With r2SCAN+rVV10, we obtain for the reaction In(CH3)3(g) → In(CH3)2* + CH3* (dissociative adsorption; the two halves go to the two atoms of one dimer) at whichever two nearby dimer atoms give the lowest path (bare Si and bare Si) on bare (001) face of silicon in its (2×1) phase (2.36 nm² supercell) (remark: this method missed its lab check on barriers; no saddle was found; the barrier from the intact adsorbed state is unknown) an activation barrier (from the start of the path) of 0.00 eV.
Calculations on the reaction O-BCl2* + H → O-BCl* + HCl (ligand's removal by a hydrogen atom; following O-H* + BCl3 → O-BCl2* + HCl; the grafted B is bonded to one O of the surface) on α-cristobalite SiO2(101) with 4.9 single Si-OH groups per nm² (1.63 nm² surface cell) with ωB97M-V//r2SCAN+rVV10 with a CCSD(T) cluster correction (remark: not checked against measurements) yield an activation barrier (from the adsorbed state) of 1.11 eV, a transition-state energy (relative to the separated reactants) of 1.13 eV, a reverse barrier (from the adsorbed products) of 0.75 eV and an overall barrier (largest rise from any state to a later one, desorption included) of 1.13 eV.